{"formula": "InRbCs2P2", "sg": "Ibam, orthorhombic", "case": "P monovacancy (V_P)", "xc": "r2SCAN+rVV10 with HSE06 band edges", "no. of unpaired e⁻ (charge +2)": 1, "no. of unpaired e⁻ (charge +1)": 0.00, "no. of unpaired e⁻ (charge 0)": 1}
{"formula": "low carnegieite (AlNaSiO4)", "case": "antisite Al on the Si sublattice (Al_Si), at (0.22, 0.05, 0.37), Wyckoff 4a", "xc": "r2SCAN with HSE06 band edges", "no. of unpaired e⁻ (charge 0)": 1, "no. of unpaired e⁻ (charge -1)": 0.00}
{"formula": "beta-ZnP2", "case": "S substitutional on P (S_P), reduced coordinates (0.38, 0.57, 0.72), position 4e", "xc": "r2SCAN with HSE06 band edges", "no. of unpaired e⁻ (charge +1)": 0.00, "no. of unpaired e⁻ (charge 0)": 1, "no. of unpaired e⁻ (charge -1)": 0.00}
{"formula": "Mo2Zn3O9", "sg": "P21/m, monoclinic", "case": "Ce substitutional on Zn (Ce_Zn), at (0, 0, 0), Wyckoff 2a", "xc": "r2SCAN with HSE06 band edges", "no. of unpaired e⁻ (charge +2)": 0.00, "no. of unpaired e⁻ (charge +1)": 1, "no. of unpaired e⁻ (charge 0)": 2}
{"formula": "Bi2O6S", "sg": "C2/c, monoclinic", "case": "Bi monovacancy (V_Bi)", "xc": "r2SCAN with HSE06 band edges", "no. of unpaired e⁻ (charge +2)": 1, "no. of unpaired e⁻ (charge +1)": 2, "no. of unpaired e⁻ (charge -3)": 0.00}
{"formula": "C4H8Li2O8", "sg": "P-1, triclinic", "case": "C monovacancy (V_C), on the 2i (0.38, 0.84, 0.17) site", "xc": "r2SCAN+rVV10 with HSE06 band edges", "remark": "further charges may be stable", "no. of unpaired e⁻ (charge +2)": 0.00, "no. of unpaired e⁻ (charge 0)": 0.00, "no. of unpaired e⁻ (charge -1)": 1, "no. of unpaired e⁻ (charge -2)": 0.00}
{"formula": "cubic diamond (C)", "case": "interstitial Al (Al_i)", "xc": "r2SCAN with HSE06 band edges", "no. of unpaired e⁻ (charge +3)": 0.00, "no. of unpaired e⁻ (charge +2)": 1, "no. of unpaired e⁻ (charge +1)": 0.00, "no. of unpaired e⁻ (charge 0)": 1, "no. of unpaired e⁻ (charge -1)": 0.00, "no. of unpaired e⁻ (charge -2)": 1}
{"formula": "Y4Al2O9", "sg": "P21/c", "case": "interstitial Y", "xc": "r2SCAN with HSE06 band edges", "no. of unpaired e⁻ (charge -3)": 0.00}
{"formula": "MgBa2C6O6N6", "sg": "R-3, rhombohedral", "case": "Li substitutional on Mg (Li_Mg)", "xc": "r2SCAN with HSE06 band edges", "remark": "further charges may be stable", "no. of unpaired e⁻ (charge 0)": 1, "no. of unpaired e⁻ (charge -1)": 0.00}
{"formula": "AlSiSe3", "sg": "P-31m, trigonal", "case": "As substitutional on Se (As_Se)", "xc": "r2SCAN+rVV10 with HSE06 band edges", "no. of unpaired e⁻ (charge +1)": 0.00, "no. of unpaired e⁻ (charge 0)": 1, "no. of unpaired e⁻ (charge -1)": 0.00}
{"formula": "NbInBa2O6", "sg": "Fm-3m, cubic", "case": "Nb monovacancy (V_Nb)", "xc": "r2SCAN with HSE06 band edges", "remark": "further charges may be stable", "no. of unpaired e⁻ (charge +3)": 2, "no. of unpaired e⁻ (charge +2)": 1, "no. of unpaired e⁻ (charge 0)": 1, "no. of unpaired e⁻ (charge -1)": 0.00, "no. of unpaired e⁻ (charge -5)": 0.00}
{"formula": "ZnBaTe2O7", "sg": "Ama2, orthorhombic", "case": "Te monovacancy (V_Te), site 4b, x/a = 0.25, y/b = 0.43, z/c = 0.25", "xc": "r2SCAN with HSE06 band edges", "remark": "further charges may be stable", "no. of unpaired e⁻ (charge +2)": 0.00, "no. of unpaired e⁻ (charge +1)": 1, "no. of unpaired e⁻ (charge 0)": 0.00}
{"formula": "arsenopyrite-type RhP2", "sg": "P21/c", "case": "P vacancy, site 4e at 0.34 0.62 0.13", "xc": "r2SCAN with HSE06 band edges", "remark": "further charges may be stable", "no. of unpaired e⁻ (charge +1)": 0.00, "no. of unpaired e⁻ (charge 0)": 1, "no. of unpaired e⁻ (charge -1)": 2}
{"formula": "Tl2Rb3I5", "sg": "C2/m, monoclinic", "case": "Tl monovacancy (V_Tl)", "xc": "r2SCAN+rVV10 with HSE06 band edges", "remark": "further charges may be stable", "no. of unpaired e⁻ (charge 0)": 1, "no. of unpaired e⁻ (charge -1)": 0.00}
{"formula": "AlIrTiMg", "sg": "F-43m, cubic", "case": "interstitial H (H_i)", "xc": "r2SCAN with HSE06 band edges", "no. of unpaired e⁻ (charge +1)": 0.00, "no. of unpaired e⁻ (charge 0)": 1}
{"formula": "V2Sr2O7", "sg": "C2/m, monoclinic", "case": "Ni substitutional on vanadium (Ni_V)", "xc": "r2SCAN with HSE06 band edges", "no. of unpaired e⁻ (charge +2)": 3, "no. of unpaired e⁻ (charge +1)": 2, "no. of unpaired e⁻ (charge 0)": 5, "no. of unpaired e⁻ (charge -2)": 3, "no. of unpaired e⁻ (charge -3)": 2}
{"formula": "KNaSmTaO5", "sg": "P4/nmm", "case": "Ti on Ta's site", "xc": "r2SCAN with HSE06 band edges", "no. of unpaired e⁻ (charge +1)": 0.00, "no. of unpaired e⁻ (charge 0)": 1, "no. of unpaired e⁻ (charge -1)": 0.00}
{"formula": "Y3TaO7", "sg": "C2221", "case": "Ta on Y's site, site 8c at 0.23 0.27 0.26", "xc": "r2SCAN with HSE06 band edges", "remark": "further charges may be stable", "no. of unpaired e⁻ (charge +2)": 0.00, "no. of unpaired e⁻ (charge 0)": 0.00, "no. of unpaired e⁻ (charge -3)": 1, "no. of unpaired e⁻ (charge -4)": 0.00}
{"formula": "ZnGa2SiAs4", "sg": "I-42m", "case": "Ga vacancy", "xc": "r2SCAN with HSE06 band edges", "remark": "further charges may be stable", "no. of unpaired e⁻ (charge +2)": 1, "no. of unpaired e⁻ (charge +1)": 0.00, "no. of unpaired e⁻ (charge -2)": 1, "no. of unpaired e⁻ (charge -3)": 0.00}
{"formula": "double perovskite NbTmBa2O6", "case": "Ti substitutional on Nb (Ti_Nb)", "xc": "r2SCAN with HSE06 band edges", "no. of unpaired e⁻ (charge +1)": 0.00, "no. of unpaired e⁻ (charge 0)": 1, "no. of unpaired e⁻ (charge -1)": 0.00}
{"formula": "CdNa6Cl8", "sg": "Fm-3m, cubic", "case": "Li substitutional on Cd (Li_Cd)", "xc": "r2SCAN with HSE06 band edges", "no. of unpaired e⁻ (charge +1)": 0.00, "no. of unpaired e⁻ (charge 0)": 1, "no. of unpaired e⁻ (charge -1)": 0.00}
{"formula": "AlCuGeS4", "sg": "I-4, tetragonal", "case": "antisite Cu on the Al sublattice (Cu_Al)", "xc": "r2SCAN with HSE06 band edges", "no. of unpaired e⁻ (charge 0)": 2, "no. of unpaired e⁻ (charge -1)": 1, "no. of unpaired e⁻ (charge -2)": 0.00}
{"formula": "pyrite-type RuS2", "sg": "Pa-3, cubic", "case": "S monovacancy (V_S)", "xc": "r2SCAN with HSE06 band edges", "no. of unpaired e⁻ (charge +2)": 0.00, "no. of unpaired e⁻ (charge +1)": 1, "no. of unpaired e⁻ (charge 0)": 0.00}
{"formula": "beta-VAgO3", "sg": "Cm, monoclinic", "case": "O monovacancy (v_O), at (0.43, 0, 0.85), Wyckoff 2a", "xc": "r2SCAN with HSE06 band edges", "no. of unpaired e⁻ (charge +2)": 0.00, "no. of unpaired e⁻ (charge +1)": 1, "no. of unpaired e⁻ (charge -1)": 1}
{"formula": "NH4ScAs2O7", "sg": "P21/c", "case": "Mg on Sc's site", "xc": "r2SCAN with HSE06 band edges", "remark": "further charges may be stable; The perfect crystal gains by a distortion that a defect or a carrier set off in another calculation, so it is probably unstable at 0 K, and these numbers are for the undistorted form", "no. of unpaired e⁻ (charge 0)": 1, "no. of unpaired e⁻ (charge -1)": 0.00}
{"formula": "layered hexagonal MoMgN2", "case": "interstitial H (H_i)", "xc": "r2SCAN with HSE06 band edges", "remark": "further charges may be stable", "no. of unpaired e⁻ (charge +1)": 0.00, "no. of unpaired e⁻ (charge 0)": 1}
{"formula": "sodalite-type Mg4P6N12S", "case": "As substitutional on S (As_S)", "xc": "r2SCAN with HSE06 band edges", "no. of unpaired e⁻ (charge +3)": 0.00, "no. of unpaired e⁻ (charge +1)": 2, "no. of unpaired e⁻ (charge 0)": 1, "no. of unpaired e⁻ (charge -1)": 0.00}
{"formula": "Sr2NF", "sg": "Fd-3m, cubic", "case": "F monovacancy (V_F)", "xc": "r2SCAN with HSE06 band edges", "no. of unpaired e⁻ (charge +1)": 0.00, "no. of unpaired e⁻ (charge 0)": 1, "no. of unpaired e⁻ (charge -1)": 0.00}
{"formula": "tellurite (TeO2)", "case": "N substitutional on O (N_O), Wyck. 8c, x/a = 0.14, y/b = 0.17, z/c = 0.97", "xc": "r2SCAN+rVV10 with HSE06 band edges", "no. of unpaired e⁻ (charge +1)": 0.00, "no. of unpaired e⁻ (charge 0)": 1, "no. of unpaired e⁻ (charge -1)": 0.00}
{"formula": "Ti4BaO9", "sg": "Pmmn, orthorhombic", "case": "Ba self-interstitial (Ba_i)", "xc": "r2SCAN with HSE06 band edges", "remark": "further charges may be stable", "no. of unpaired e⁻ (charge +2)": 0.00, "no. of unpaired e⁻ (charge +1)": 1}
{"formula": "CuC3NH4I", "sg": "P-1, triclinic", "case": "N monovacancy (V_N)", "xc": "r2SCAN+rVV10 with HSE06 band edges", "no. of unpaired e⁻ (charge 0)": 1, "no. of unpaired e⁻ (charge -1)": 0.00}
{"formula": "SiS2", "sg": "P21/c", "case": "Mn on Si's site", "xc": "r2SCAN+rVV10 with HSE06 band edges", "no. of unpaired e⁻ (charge +1)": 2, "no. of unpaired e⁻ (charge 0)": 3, "no. of unpaired e⁻ (charge -1)": 4, "no. of unpaired e⁻ (charge -2)": 5}